DFT results

Within PBE0-D3(BJ)//ωB97X-D3(BJ), the gas-phase ion-pair formation e⁻ + WCl5(NCMe) → WCl4(NCMe)⁺ + Cl⁻ + e⁻ (NCMe: acetonitrile) (remark: not checked against measurements) is found to have an Eth (thermochemical, 0 K) of 6.38 eV.